First-principles data

| crystal | space group | method | mixing energy relative to Ba5Se4Te and Ba5S4Te in the I4/m structure [meV/atom] |
|---|---|---|---|
| Ba5Se2S2Te | Cm | r2SCAN | 3.593 |